First-principles data

r2SCAN on r2SCAN+rVV10 geometries gives a C atom (in C8H18N2Ni; bonded to 3 H and C; C-C 1.52 Å; one of 4 alike) of the adsorbed product of the step Si-H* + Ni(iPr-amd)2 → Si-Ni(iPr-amd)* + HiPr-amd (iPr-amd = N,N'-diisopropylacetamidinato) on Si(100)-(2×1), with one H on each dimer atom (coverage 0.85 per nm²) (remark: the product may have lower forms) a Bader charge on C in the ground state of 0.21 e, a C Bader charge (core-hole state, incl. hole charge) of -1.11 e, a ΔN_Bader of the adsorbate (core-hole state minus ground state, overestimates charge transfer) of 0.20 and a peak-to-peak variation of the initial-state carbon 1s shift among like atoms of 0.28 eV.